According to HSE06 on r2SCAN geometries, an O atom (bonded to 1 In and 2 Ga; 2.68 Å from the defect) at an O vacancy (charge 0; the missing O was bonded to 1 In and 2 Ga; nearest metals Ga at 1.8 Å, In at 1.8 Å, Ga at 2.6 Å, Ga at 3.3 Å and Ga at 3.3 Å) in amorphous In-Ga-Zn oxide (In:Ga:Zn = 1:4:1) (remark: such values missed their lab check; a learned potential made the glass) has a quadrupole coupling C_Q of ¹⁷O of -4.60 MHz.